First-principles data

Ir(111)-(2×2) with 0.25 ML of O in fcc sites, Br atom (bonded to Ir of the surface; one of 2 alike) of reacted Br2 (split into 2 × Br (on Ir)), at a coverage of 0.98/nm² by r²SCAN+rVV10 (remark: other products may be lower) => bond length Br-Ir (to the surface) 2.43 Å, height above the adsorbate-free surface's top heavy atom 1.2 Å